First-principles data

InGaZnO4 (amorphous, quench rate = 270 K/ps), In atom (bonded to 5 O; to 6 O without the defect; 3.61 Å from the defect) at an O vacancy holding two H (charge 0; as two H on metals; the missing O was bonded to 2 In and 2 Zn; nearest metals Zn at 1.8 Å, Zn at 2.0 Å, In at 2.2 Å, Ga at 3.4 Å and Ga at 3.5 Å) / r²SCAN (remark: such values missed their lab check, which had only other elements; a learned potential made the glass; includes a lasting rearrangement of the glass) / quadrupole coupling C_Q of ¹¹⁵In: -302 MHz / field-gradient asymmetry η: 0.66